Task: estimate the rev-vdW-DF2//r2SCAN+rVV10 result for the reaction HCl(g) → HCl(surface, split or whole) on HCl-exposed hydroxylated m-HfO2(001) (starting surface 7.6 bridging OH/nm², HCl uptake 1.9 per nm²) (1.05 nm² surface cell) (remark: not checked against measurements).
Answer: mean reaction energy (from zero up to this coverage) -1.47 eV and mean reaction energy (from 0.9 per nm² up to this coverage) -1.51 eV

Q: What does HSE06//r2SCAN+rVV10 give for the reaction OH(surface) + HF(g) → F(surface) + H2O(g) on α-cristobalite SiO2(101) hydroxylated with 4.9 single silanols per nm², with F in place of 2.5 OH per nm² (1.63 nm² surface cell) (remark: not checked against measurements)?
A: The mean reaction energy (from zero up to this coverage) is -0.37 eV and the mean reaction energy (from 1.2 per nm² up to this coverage) is -0.37 eV.